Calculated properties

SiH2(NEt2)2 adsorbed on TiN(111), with a full layer of O in the places of the next N, and H on one O in three, 0.62 intact molecules per nm² by r²SCAN+rVV10 (remark: an idealized termination; at best metastable, as a reacted form is lower in r2SCAN+rVV10) → q_ads (Bader, net) 0.11 e, work function change upon adsorption -0.32 eV
HfO2:Si (non-polar orthorhombic, Pbcn) with Si at 3.12% of cation sites and 3.12% uncompensated vacancies on the O sites, 0 GPa, Hf31SiO62 quasirandom supercell, single configuration by HSE06 on r²SCAN+rVV10 geometries (remark: not checked against measurements) → calculated energy band gap (counting any defect levels) 2.0 eV
hydrogen-passivated Si(100)-2×1 surface with one hydrogen atom on each dimer atom, etch step (*O)2(*SiH)SiF + HF(g) → (*O)(*SiH)SiF2 + *OH (HF breaking the Si-O back bond; O inserted in two of its back bonds), supercell cross-section 1.18 nm² by HSE06-D3(BJ)//r²SCAN+rVV10 with a ωB97M-V cluster correction (remark: r2SCAN+rVV10 missed its lab check on barriers) → reaction barrier measured from the adsorbed initial state 0.95 eV, E(TS) − E(separated reactants) 0.62 eV, reverse activation energy 1.10 eV
O vacancy near the interface of HfO2/SiO2 on Si(110), first SiO2/a-HfO2 interface (no. 2), 0.9 Å inside the HfO2, site coordination 3 Hf by TASK (remark: one site in one model; shallow levels aren't counted; a lower structure may be missing) → q(EF = E_VBM), Si 2 e, thermodynamically stable charge state for EF at the Si CBM 0.00 e
amorphous In-Ga-Zn oxide (In:Ga:Zn = 1:3:2), Ga atom (bonded to 5 O; 2.44 Å from the defect) at an O vacancy holding two H (charge +2; as one H on metal and a hydroxyl; the missing O was bonded to 1 Ga and 3 Zn; nearest metals Ga at 1.7 Å, Zn at 2.1 Å, Zn at 2.2 Å, Zn at 2.7 Å and Ga at 3.0 Å) by HSE06 on r²SCAN geometries (remark: such values missed their lab check; a learned potential made the glass; includes a lasting rearrangement of the glass) → gallium-71 quadrupolar coupling C_Q 18.1 MHz
NH2 adsorbed on Rh(111) precovered with 4.0 C per nm², 1.01 nm² cell by r²SCAN+rVV10//rev-vdW-DF2 (remark: the same calculation in rev-vdW-DF2 missed its lab check on clean surfaces; the slab's lower magnetic state isn't used) → formation energy (reference species: NH3(g), H2(g)) -0.37 eV, change in adsorption energy relative to the clean surface (positive = weaker binding) 0.20 eV
dissociation of SiHOH* into SiOH* and H* on Si-terminated hexagonal MoSi2(10-11) by harmonic transition-state theory on RPBE//rev-vdW-DF2 (remark: the saddle has no imaginary mode on a rigid slab) → base-10 logarithm of the forward reaction rate constant in s⁻¹ at 200 °C 12.8, base-10 logarithm of the forward reaction rate constant in s⁻¹ at 300 °C 13.0, base-10 logarithm of the forward reaction rate constant in s⁻¹ at 400 °C 13.1, log10 of the reverse rate constant in s⁻¹ at 300 °C, per site at unit coverages 8.5
perovskite SrZrO3, (110) film at +2% biaxial strain, space group Pnma by r²SCAN+rVV10 (remark: not checked against measurements) → fraction of O character at the top of the valence band 0.96, fraction of Zr character at the bottom of the conduction band 0.85, fraction of Sr character at the bottom of the conduction band 0.11
gaseous SnMe2(SiH3), name: dimethyl(silyl)tin by r²SCAN-D4//ωB97X-D3(BJ) (remark: not checked against measurements) → vertical ionization potential 7.29 eV, adiabatic ionization potential 6.52 eV, electron affinity at the fixed neutral geometry 1.09 eV, AEA 1.86 eV, vertical detachment energy (VDE) of the anion 2.29 eV
SiHF2(ads) → SiF2(ads) + H(ads) on Si-terminated CoSi2(111) by harmonic transition-state theory on r²SCAN+rVV10//rev-vdW-DF2 (remark: the same calculation in rev-vdW-DF2 missed its lab check on barriers) → base-10 logarithm of the forward reaction rate constant in s⁻¹ at 200 °C 10.6, base-10 logarithm of the forward reaction rate constant in s⁻¹ at 300 °C 10.9, base-10 logarithm of the forward reaction rate constant in s⁻¹ at 400 °C 11.1, log10 of the reverse rate constant in s⁻¹ at 300 °C, per site at unit coverages 7.9
zinc-blende GaAs, H_i center, q = -1, defect density 1×10²⁰ cm⁻³, RTA at 300 K, without phonon-carrier scattering by r²SCAN + T-matrix and Boltzmann transport (remark: this method missed its lab check on dopants that give free carriers; the defect's scattering is probably a little low) → phonon frequency at 50% thermal conductivity accumulation 1.4 THz, MFP below which phonons contribute 50% of the lattice thermal conductivity 200 nm
clean (110) facet of Mo, reaction MoO2Br2 → MoO2Br* + Br* at a full inhibitor layer of acetic acid (bound by AcOH → C2H3O* + O* + ½ H2; 3.9 per nm²), simulation cell cross-section 1.54 nm² by r²SCAN+rVV10 (remark: an unconfirmed saddle) → shorter of the two Mo-Br distances involved in the reaction at the transition state 2.98 Å, d_long(Mo-Br) of the reacting pairs at the TS 2.98 Å, transition-state Mo–Mo separation at the reaction centre 2.89 Å
restructured pre-fluorinated rutile TiO2(110) carrying terminal and bridge-bonded F, following adsorption of 5.2 HF molecules per nm², 1.15 nm^2 surface supercell by HSE06//r²SCAN+rVV10 (remark: a rebuilt layer, which a real surface needn't reach; sensitive to the slab's thickness) → shift of the vacuum level from the unmodified surface, relative to the potential deep in the slab 0.01 eV
In-Ga-Zn oxide (amorphous, 5:1:3 metal atomic ratio), Zn atom (bonded to 4 O; 3.35 Å from the defect) at interstitial H (charge -1; as a hydroxyl; nearest metals Ga at 2.4 Å, In at 2.4 Å, In at 2.7 Å, Ga at 2.9 Å and In at 2.9 Å) by r²SCAN (remark: such values missed their lab check; a learned potential made the glass; the structure isn't a minimum in HSE06; metals trap two of the electrons, and in HSE06 such forms are almost never as stable as charge +1; includes a lasting rearrangement of the glass) → C_Q (e²qQ/h) of ⁶⁷Zn 12.7 MHz, η (EFG) 0.76
dissociation of adsorbed HCOOH into adsorbed CHOH and O on F-precovered Ir(111) (11.6 F atoms per nm²), cell cross-section 1.03 nm^2 by harmonic transition-state theory on optB88-vdW//rev-vdW-DF2 (remark: the same calculation in rev-vdW-DF2 missed its lab check on clean surfaces' barriers) → base-10 logarithm of the forward reaction rate constant in s⁻¹ at 200 °C -6.9, base-10 logarithm of the forward reaction rate constant in s⁻¹ at 300 °C -3.5, base-10 logarithm of the forward reaction rate constant in s⁻¹ at 400 °C -1.1, log10 of the reverse rate constant in s⁻¹ at 300 °C, per site at unit coverages 0.2
the B20 CoSi(001) / 7.8 N atoms per nm² / B20 CoSi(001) junction, listed from the bottom up, close-packed rows parallel by r²SCAN (remark: an idealized interface; a lower structure may exist) → net Bader charge of the N normalized to interface area -16.4 e/nm²
reaction Ti(CH3CH(CH2)CH3)CpCl2* + H* → TiCpCl2* + CH3CH(CH3)CH3* on Al-terminated γ-TiAl(110) by optB88-vdW//rev-vdW-DF2 (remark: the same calculation in rev-vdW-DF2 missed its lab check; the barrier may be far too high, as the path may not begin at the reactant's lowest pose) → activation barrier with respect to the separately adsorbed reactants 1.32 eV
strained Si0.5Ge0.5(001)-(2×1):Cl, lattice-matched in plane to Si (strain −2.0%), reaction GeH4(g) + Cl* → H* + GeH3Cl(g) (exchange with a surface group; the two bonds swap partners) at a surface Si atom, periodic surface cell, 2.36 nm² by transition-state theory on rev-vdW-DF2//r²SCAN+rVV10 (remark: not checked against measurements; one random arrangement of the alloy) → lg(r/s⁻¹) per free surface site, gas → TS, 1 Torr, 400 °C -7.1, lg(r/s⁻¹) per free surface site, gas → TS, 1 Torr, 600 °C -4.7, lg(r/s⁻¹) per free surface site, gas → TS, 1 Torr, 800 °C -3.2, lg(r/s⁻¹) per free surface site, gas → TS, 1 Torr, 1000 °C -2.1
inward migration of H at the RuAl(100) surface with Al termination, H coverage 1.4 × 10¹⁴ cm⁻², on-surface → subsurface (to 2.15 Å depth), lowest-energy site for each by RPBE on rescaled rev-vdW-DF2 geometries (remark: not checked against measurements) → overall energy barrier without zero-point correction 1.26 eV
wurtzite AlN with B on 8.33% of the cation sites, (0001) film at +2% biaxial strain, one quasi-random Al44B4N48 cell by r²SCAN (remark: the same calculation in r2SCAN+rVV10 missed its lab check) → kt2 (electromechanical coupling) 10.0 %
amorphous Si36O75H6 cell representing SiO2 with one OH per six silicon atoms, reaction Si-OH + NH3 → Si-NH2 + H2O of one molecule with one Si-OH bond, local geometry of one site picked for a low-energy final state: 1.62 Å bond from the attacked Si (4 O ligands) to the leaving O (bound to 1 H and 1 Si, 114° apart) by r²SCAN+rVV10 (remark: barely checked against measurements; the glass is a bond-switching model; other bonds change too; probably about 0.2 eV too low, to judge by coupled cluster on molecules; the highest of 2 saddles; includes the molecule's move from another atom, where it may react more easily) → activation energy relative to the molecule's lowest-energy state next to the bond 1.69 eV
thermal ALD of NiSi2 on a silicon-terminated NiSi2(111) substrate with bis(cyclopentadienyl)nickel as the precursor followed by Si3H8 as the co-reactant, doses: 10 Pa for 2 s then 100 Pa for 10 s, with 5 s purges by a mean-field microkinetic model on rev-vdW-DF2 (worse than guessing on published processes) (remark: this model missed its lab check; growth from the precursor alone may be false; the model has no sink for the precursor's carbon, so any that stays limits growth; self-limited growth) → net number of Ni atoms deposited per unit area per cycle at 300 °C 4.0 atoms/nm², net number of Si atoms deposited per unit area per cycle at 300 °C 8.0 atoms/nm², net number of Ni atoms deposited per unit area per cycle at 400 °C 3.9 atoms/nm², net number of Si atoms deposited per unit area per cycle at 400 °C 7.8 atoms/nm²
Fe-doped monoclinic Hf0.5Zr0.5O2 (P21/c) with Fe on 18.8% of cation sites and charge-compensating vacancies on 4.69% of O sites, 0 GPa, Hf13Zr13Fe6O61 quasirandom supercell, single configuration by r²SCAN (remark: an electronic state is unsure) → mean static relative permittivity at constant strain 19.2, lowest principal static dielectric constant at constant strain 16.7, intermediate principal value of the clamped static dielectric tensor 20.3, largest principal static dielectric constant at fixed strain 20.6
the aqueous cleavage of the Si-N bond of Si(OH)2-NH in the ring Si(OH)2NH(SiH2NH)2 (a cluster model of silicon nitride) by HF with H3O⁺, 3 further explicit waters, etchant at 1 mol/L, its parts already together, an alternative to the lowest path found, associative path by PBE0-D3(BJ)/SMD//B3LYP-D4 (remark: this method missed its lab check; rough, as a constrained structure stands in for a saddle; ωB97M-V's Si-N barriers are far below those from measured etch rates) → effective activation Gibbs energy at 25 °C (maximum rise above the lowest preceding minimum, reactants included) 25.5 kJ mol⁻¹
a-SiCN:H with 39 at.% H (modeled as Si36N22C28H54), reaction Si-H + H2S → Si-SH + H2 of one molecule with one Si-H bond, at a 1.5 Å scissile bond chosen as representative, where the attacked silicon has 1 H, 1 N and 2 C ligands and the leaving hydrogen binds 1 Si by r²SCAN+rVV10 (remark: barely checked against measurements; the glass is a bond-switching model; probably about 0.2 eV too low, to judge by coupled cluster on molecules) → energy of the transition state with respect to the separated reactants (free molecule and glass) 1.69 eV, activation energy relative to the molecule's lowest-energy state next to the bond 2.16 eV
baddeleyite (ZrO2), V_Zr center, μ_tot(q = -2) = 0 μB, μ_tot(q = -3) = 1 μB, q = -2 in a metastable atomic configuration by r²SCAN (remark: one charge is never the lowest (negative U); one vibration describes it poorly; from an extrapolated curve; such barriers missed their lab check, and real ones can be far lower) → classical electron trapping barrier from configuration-coordinate potential energy curves, defect charge -2 before capture 0.03 eV, Marcus barrier for electron capture in charge state -2 0.00 eV
a-In-Ga-O (cation ratio In:Ga = 1:1), O atom (bonded to 2 In and 1 Ga at 1.84 to 2.20 Å) (the higher in coupling of 2 such), pristine, quenched model 2 by LAK on r²SCAN geometries (remark: such values missed their lab check; a learned potential made the glass) → ¹⁷O quadrupole coupling constant (C_Q) 5.99 MHz
a-InGaZnO4 (cooling rate 3 K/ps), O atom (bonded to 1 In, 1 Ga and 1 Zn; 3.97 Å from the defect) at an O vacancy holding one H (charge -1; as H on metal; the missing O was bonded to 2 In and 1 Zn; nearest metals In at 1.8 Å, In at 1.8 Å, Zn at 2.0 Å, Ga at 3.0 Å and Ga at 3.4 Å) by LAK on r²SCAN geometries (remark: such values missed their lab check; a learned potential made the glass; metals trap two of the electrons, and in HSE06 such forms are almost never as stable as charge +1) → ¹⁷O quadrupole coupling constant (C_Q) 4.47 MHz
uncovered (111) face of copper, Si atom (in CH3Cl2Si; bonded to C and 2 Cl, and to Cu of the surface) of reacted SiMeCl3 (split into CH3Cl2Si (on Cu) and Cl (on Cu)), adsorbed at a surface density of 1.14 × 10¹⁴ per cm² by PBEsol ΔSCF on r²SCAN+rVV10 geometries (remark: its lab check passed, but had no case like this; other products may be lower) → EB(Si 2p3/2) (EF = 0, calibrated to one experimental line) 100.88 eV
amorphous HfO2 with 6.7 OH per nm², reaction O-H* + Hf(NMe2)4 → O-Hf(NMe2)3* + HNMe2 (Hf(NMe2)4 = tetrakis(dimethylamido)hafnium) at a full inhibitor layer of (dimethylamino)trimethylsilane (bound by SiMe3(NMe2) + H* → SiC3H9* + C2H7N; 2.5 per nm²), 1.19 nm² cell by ωB97M-V//r²SCAN+rVV10 (remark: not checked against measurements; a surface atom is drawn up, over an unknown barrier; one patch of a glass that a learned potential made) → reaction energy from the separated reactants to the adsorbed products -0.68 eV, ΔE_rxn (separated reactants → separated products) -0.16 eV
CH3C(O)CHC(CH2)O + O → CH2C(O)CHC(CH2)O + OH reaction with all species adsorbed on Ru(10-11) by rev-vdW-DF2 → breaking C-H bond distance at the TS 1.50 Å, forming H-O bond distance at the TS 1.33 Å, magnitude of the imaginary vibrational wavenumber at the saddle point, slab kept rigid 1492 cm⁻¹, q_ads(TS), net Bader charge -1.80 e, ZPE correction to Ea,fwd -0.17 eV
TiAl3 intermetallic (#139), Ir_Ti center by r²SCAN → net Bader charge of iridium -3.45 e, local magnetic moment on Ir 0.0 Bohr magnetons, Ω_rel -6.4 Å3, minimum Ir-Al distance 2.66 Å